Calculated properties

According to GFN1-xTB (tight binding), ordered Sn₀.₅Ge₀.₂₅Si₀.₂₅ (P4̄m2) has a lowest optical phonon at the zone centre (negative if imaginary) of 19.30 cm⁻¹. At the BLYP level, NaHgP (P6₃mc) shows a lowest optical phonon at the zone centre (negative if imaginary) of 18.32 cm⁻¹. At the PET-OMat-S (machine-learned potential) level, zinc oxide (F4̄3m) (-4.5% biaxial strain parallel to (110)) shows a lowest optical phonon at the zone centre (negative if imaginary) of 382.6 cm⁻¹. According to MACE-MPA-0 (machine-learned potential), HfTi2NbN4 (Pmm2) has a lowest optical phonon at the zone centre (negative if imaginary) of 83.65 cm⁻¹. According to PET-OMat-S+D3(BJ) (machine-learned potential), GeHf₅N₈ (Pm) has a lowest optical phonon at the zone centre (negative if imaginary) of 67.74 cm⁻¹. At the GGA-PBEsol level, SiMoN₂ (P4/mmm) shows a lowest optical phonon at the zone centre (negative if imaginary) of -383.7 cm⁻¹. According to PBE+D3(BJ), CaSrGe₂O₆ (P4/mmm) has a lowest optical phonon at the zone centre (negative if imaginary) of 95.72 cm⁻¹. According to PET-OMat-S (machine-learned potential), WHf₂SiO₈ (Imm2) has a lowest optical phonon at the zone centre (negative if imaginary) of -225.6 cm⁻¹. According to MACE-MPA-0+D3(BJ) (machine-learned potential), KBaTiNbO₆ (F4̄3m) has a lowest optical phonon at the zone centre (negative if imaginary) of -178.3 cm⁻¹. According to GGA-PBEsol, ordered AlP₀.₅Sb₀.₅ (R3m) (external pressure of 2 GPa) has a lowest optical phonon at the zone centre (negative if imaginary) of 64.42 cm⁻¹. According to GGA-PBE, löllingite-type ruthenium diarsenide has a lowest optical phonon at the zone centre (negative if imaginary) of 124.6 cm⁻¹. According to GGA-PBEsol, CsInO₂ (P6₃/mmc) (external pressure of 16 GPa) has a lowest optical phonon at the zone centre (negative if imaginary) of 61.37 cm⁻¹, a mean electronic relative permittivity of 4.704, a long-wavelength refractive index (mean over directions) of 2.169 and a birefringence (extraordinary less ordinary index) of -0.049. According to GGA-PBE, Ni2RuGe (Fm-3m) has a lowest optical phonon at the zone centre (negative if imaginary) of 140.4 cm⁻¹. At the GGA-PBEsol level, Cs₂Pt₃S₂Se₂ (Fmm2) (uniaxial ε_[100] = +3%, ε_⊥ = 0) shows a lowest optical phonon at the zone centre (negative if imaginary) of 41.81 cm⁻¹. At the MACE-MPA-0 (machine-learned potential) level, A-type scandium oxide shows a lowest optical phonon at the zone centre (negative if imaginary) of 178.1 cm⁻¹. According to PBE+D3(BJ), Be₂PI (P3m1) (with the lattice vectors of Be₂AsI) has a lowest optical phonon at the zone centre (negative if imaginary) of 73.17 cm⁻¹, a mean electronic relative permittivity of 6.182, a long-wavelength refractive index (mean over directions) of 2.486 and a birefringence (extraordinary less ordinary index) of -0.132.